MoAlLi2O4 (P2/c, no. 13), transition: Néel by r²SCAN+U linear response -> mean-field Néel temperature by linear response 2312 K, Curie-Weiss temperature by linear response -3546 K, magnon bandwidth by linear response 528 meV, magnon speed by linear response 154.4 km/s
NbLi2NaO4 (Pmn2_1, no. 31) by DFT-r2SCAN -> electronic permittivity by r2SCAN 2.87
Bi2Si2O7 (C2/m, no. 12) by DFT-r2SCAN -> formation energy -2.24 eV per atom
Th2RuSi3 (Fmmm) by DFT-r2SCAN -> formation energy -0.86 eV per atom